## SnFeRh$_2$ (I4/mmm, No. 139)
DFT (r2SCAN) results
formation energy per atom: -0.38 eV/atom

## BaAu4Bi4 (P42/nmc)
r²SCAN+rVV10 results
formation energy per atom: -0.26 eV/atom

## SnGaF$_4$ (C2/m, No. 12)
DFT (r2SCAN) results
formation energy per atom: -2.41 eV/atom

## ScTiIn2 (P4/mmm)
DFT (r2SCAN) results
formation energy per atom: -0.43 eV/atom

## LiBaCeBr₆ (P3̄1c)
r²SCAN+U results
formation energy per atom: -2.19 eV/atom

## CuNi$_3$Ge$_2$ (Imma, No. 74)
DFT (r2SCAN) results
formation energy per atom: -0.11 eV/atom

## YGdRb$_2$S$_4$ (P$\bar{3}$m1, No. 164)
r²SCAN+rVV10 results
formation energy per atom: -2.16 eV/atom

## GaZnPdRh (P4mm, No. 99)
DFT (r2SCAN) results
formation energy per atom: -0.63 eV/atom